{"formula": "Sc2TiO5 (1-30)", "sg": "P1", "xc": "r²SCAN", "remark": "a learned potential puts a cut that couldn't be used 0.10 J/m² lower", "E_vac − E_CBM (semilocal DFT) [eV]": 2.72, "semilocal IP [eV]": 6.48}
{"formula": "Mn15FeV4N20", "sg": "P-4", "xc": "r²SCAN", "heat of formation [eV atom⁻¹]": -0.7}
{"formula": "NaLa2Pd3", "sg": "Cmcm", "xc": "r²SCAN", "elastic shear modulus [GPa]": 15, "Young's modulus [GPa]": 42}
{"formula": "ScPt5Ge", "sg": "P4/mmm", "xc": "r2SCAN with the RPA's correction", "RPA-corrected mean E_vac for a set of vacancies [eV]": 1.78}